{"formula": "V₃CP", "sg": "Cmcm", "case": "ε_biax = +0.5% in the (001) plane", "xc": "DFT-PBEsol", "computed energy gap [eV]": 0.00}
{"formula": "NbAlSc₂O₇", "sg": "Cm", "xc": "hybrid DFT (HSE06)", "computed energy gap [eV]": 5.74}
{"formula": "Cu₅Ag₄Ru", "sg": "P3m1", "xc": "MS-PBEl", "computed energy gap [eV]": 0.00}
{"formula": "rock salt SnTe", "sg": "Fm3̄m", "case": "uniaxially strained by -0.8% along [001]", "experiment": "unstrained SnTe (Fm-3m): band gap = 0.18 eV", "xc": "HSE12", "computed energy gap [eV]": 0.27}